{"formula": "solution reaction H2O2 + Ti(OH)3(OTiF2(OH)) → TiF2(OH)(OOH) + Ti(OH)4 (solvent: water)", "case": "in pure water, 1 M undissociated molecules, continuum solvation only", "xc": "DLPNO-CCSD(T)/CBS//B3LYP-D4 plus ωB97M-V/SMD solvation", "remark": "checked against only a few measurements", "Gibbs energy of reaction at 25 °C [kJ/mol]": 14.2}
{"formula": "reaction producing Sc(OH)2(NH2)(H2O) plus ScCl2(OH)(H2O) from Sc(OH)2(NHScCl2(H2O))(H2O) and H2O in aqueous medium", "case": "in pure water, 1 M undissociated molecules, continuum solvation only", "xc": "LC-ωPBE-D3(BJ)/SMD//B3LYP-D4", "remark": "checked against only a few measurements", "Gibbs energy of reaction at 25 °C [kJ/mol]": -44.5}
{"formula": "aqueous reaction SiF3(N(CH3)2) + H3PO4 → CH3(NHCH3) + SiF3(OP(O)(OH)2)", "case": "in pure water, 1 M undissociated molecules, continuum solvation only", "xc": "PBE0-D3(BJ)/SMD//B3LYP-D4", "remark": "checked against only a few measurements", "Gibbs energy of reaction at 25 °C [kJ/mol]": -22.6}
{"formula": "formation of SbH2Br and AlBrCl2(H2O) from Br2 and AlCl2(SbH2)(H2O) in aqueous solution", "case": "in pure water, 1 M undissociated molecules, continuum solvation only", "xc": "PBE0-D3(BJ)/SMD//B3LYP-D4", "remark": "checked against only a few measurements", "Gibbs energy of reaction at 25 °C [kJ/mol]": -286.3}
{"formula": "formation of H2O and SiF2(OH)(OGeH3) from H2O2 and SiF2(OH)(GeH3) in aqueous solution", "case": "in pure water, 1 M undissociated molecules, continuum solvation only", "xc": "ωB97M-V/C-PCM//B3LYP-D4", "remark": "checked against only a few measurements", "Gibbs energy of reaction at 25 °C [kJ/mol]": -470.3}
{"formula": "formation of NH3 and Si(OH)(NH2)2(OOH) from Si(OH)(NH2)3 and H2O2 in aqueous solution", "case": "in pure water, 1 M undissociated molecules, continuum solvation only", "xc": "DLPNO-CCSD(T)/CBS//B3LYP-D4 plus ωB97M-V/SMD solvation", "remark": "checked against only a few measurements", "Gibbs energy of reaction at 25 °C [kJ/mol]": -32.5}
{"formula": "formation of SiH3(CH3) and SiF(OH)3 from Si(OH)3(SiH2CH3) and HF in aqueous solution", "case": "in pure water, 1 M undissociated molecules, continuum solvation only", "xc": "ωB97M-V/SMD//B3LYP-D4", "remark": "checked against only a few measurements; the continuum hydrates HF too weakly", "Gibbs energy of reaction at 25 °C [kJ/mol]": -167.3, "electronic energy of reaction [kJ/mol]": -157.2}
{"formula": "the aqueous reaction S(O)2(OH)(OOH) + GeH3(GeH3) → H2SO4 + GeH2(OH)(GeH3)", "case": "undissociated molecules at 1 mol/L in pure water, no explicit solvent", "xc": "LC-ωPBE-D3(BJ)/SMD//B3LYP-D4", "remark": "checked against only a few measurements", "Gibbs energy of reaction at 25 °C [kJ/mol]": -379.7}